{"compound": "SrGeAs2O8", "space_group": "C2/m, no. 12", "method": "GGA-PBEsol", "formation enthalpy [eV atom⁻¹]": -1.77}
{"compound": "Zn2Eu3Ba", "space_group": "P4mm, no. 99", "method": "GGA-PBEsol", "formation enthalpy [eV atom⁻¹]": -0.16}
{"compound": "Sn7SSe5Te", "space_group": "R3m, no. 160", "method": "LDA", "remark": "doubtful: it includes the strain energy of another functional's geometry", "formation enthalpy [eV atom⁻¹]": -0.37}
{"compound": "RePd2PtO6", "space_group": "Cmmm", "method": "OFR2", "formation enthalpy [eV atom⁻¹]": -0.66}
{"compound": "Ni2Co2Ru", "space_group": "R-3m, no. 166", "method": "MACE-MPA-0 (machine-learned potential)", "formation enthalpy [eV atom⁻¹]": 0.12}
{"compound": "cadmium polonide", "space_group": "F-43m, no. 216", "method": "r²SCAN", "formation enthalpy [eV atom⁻¹]": -0.37}
{"compound": "ZnMg2BeSeTe3", "space_group": "Amm2, no. 38", "method": "vdW-DF3-opt1", "remark": "doubtful: it includes the strain energy of another functional's geometry", "formation enthalpy [eV atom⁻¹]": -0.68}
{"compound": "Lu4N2S2Se", "space_group": "C2/m, no. 12", "method": "PET-MAD-S 1.6 (machine-learned potential)", "formation enthalpy [eV atom⁻¹]": -2.12}
{"compound": "ScLaS2", "space_group": "P4/mmm, no. 123", "method": "r2SCAN+rVV10", "formation enthalpy [eV atom⁻¹]": -2.18}
{"compound": "aluminum nitride", "space_group": "P42/mnm, no. 136", "method": "PET-OMAD-S (machine-learned potential)", "formation enthalpy [eV atom⁻¹]": -1.45, "expt.": "AlN (P63mc): formation enthalpy = -76.1 kcal/mol (298 K, dissociation pressure)"}
{"compound": "MgCaH2N2", "space_group": "Pnnm, no. 58", "method": "GGA-PBEsol", "formation enthalpy [eV atom⁻¹]": -0.69}
{"compound": "Ge3S2BrCl", "space_group": "Cm, no. 8", "method": "LDA", "remark": "doubtful: it includes the strain energy of another functional's geometry", "formation enthalpy [eV atom⁻¹]": -0.57}
{"compound": "GaCa3N3", "space_group": "P4/mmm, no. 123", "method": "LDA", "remark": "doubtful: it includes the strain energy of another functional's geometry", "formation enthalpy [eV atom⁻¹]": -0.89}
{"compound": "SnAl2ZnO6", "space_group": "P-3m1, no. 164", "method": "HSE06+D3(BJ)", "remark": "doubtful: it includes the strain energy of another functional's geometry", "formation enthalpy [eV atom⁻¹]": -2.22}
{"compound": "Zn2Cd2SeTe3", "space_group": "Amm2", "method": "MS-B86bl", "formation enthalpy [eV atom⁻¹]": -0.45}
{"compound": "ScYS3", "space_group": "R3c", "method": "r²SCAN", "formation enthalpy [eV atom⁻¹]": -2.31}
{"compound": "ordered InSn0.5Ge0.5Se2", "space_group": "P2/m, no. 10", "method": "MACE-MPA-0 (machine-learned potential)", "formation enthalpy [eV atom⁻¹]": -0.38}
{"compound": "BiAl2SbTe4", "space_group": "P2/m, no. 10", "method": "r²SCAN", "formation enthalpy [eV atom⁻¹]": -0.09}
{"compound": "ordered MgCdSnSe2.5S0.5", "space_group": "Cm, no. 8", "method": "HSE", "formation enthalpy [eV atom⁻¹]": -0.78}
{"compound": "YTaN2", "space_group": "P63/mmc", "method": "HSE", "formation enthalpy [eV atom⁻¹]": -1.56}
{"compound": "SnPbGe2", "space_group": "P3m1", "method": "PET-OMat-S (machine-learned potential)", "formation enthalpy [eV atom⁻¹]": 0.15}
{"compound": "ZnIrCu2", "space_group": "P4/mmm, no. 123", "method": "SevenNet-0 (machine-learned potential)", "formation enthalpy [eV atom⁻¹]": -0.04}
{"compound": "AlCd2LiSe4", "space_group": "I-4, no. 82", "method": "r²SCAN", "formation enthalpy [eV atom⁻¹]": -1.01}
{"compound": "In2Ca2Se5", "space_group": "P-3m1, no. 164", "method": "rev-vdW-DF2", "formation enthalpy [eV atom⁻¹]": -1.18}
{"compound": "Au2LaSi2", "space_group": "I4/mmm, no. 139", "method": "MS2", "remark": "doubtful: it includes the strain energy of another functional's geometry", "formation enthalpy [eV atom⁻¹]": -0.61}
{"compound": "AgPt", "space_group": "P-6m2, no. 187", "method": "GGA-PBEsol", "formation enthalpy [eV atom⁻¹]": -0.03}
{"compound": "InBiSb2Te6", "space_group": "R3m, no. 160", "method": "rVV10", "formation enthalpy [eV atom⁻¹]": -0.17}
{"compound": "AlPdLa", "space_group": "P-6m2, no. 187", "method": "HSE", "formation enthalpy [eV atom⁻¹]": -0.85}
{"compound": "Rh5W2Mo", "space_group": "Amm2, no. 38", "method": "LDA", "remark": "doubtful: it includes the strain energy of another functional's geometry", "formation enthalpy [eV atom⁻¹]": -0.24}
{"compound": "Ti2WAl", "space_group": "P4/mmm", "method": "MS-PBEl", "formation enthalpy [eV atom⁻¹]": -0.28}
{"compound": "B5AlN4As2", "space_group": "P3m1, no. 156", "method": "LDA", "remark": "doubtful: it includes the strain energy of another functional's geometry", "formation enthalpy [eV atom⁻¹]": -0.41}
{"compound": "AlSr3O", "space_group": "Pm-3m, no. 221", "method": "optB88-vdW", "formation enthalpy [eV atom⁻¹]": -1.35}